We ran r2SCAN+rVV10 on C13H9Cu2IN4 (P21/m) and found that its quadrupole coupling size (I) is 274 MHz and its highest NQR line (I) is 74.0 MHz. When TiNiPt2 (P4/mmm) is calculated with r2SCAN, the quadrupole coupling size (Ni) is 10.8 MHz and the highest NQR line (Ni) is 5.40 MHz.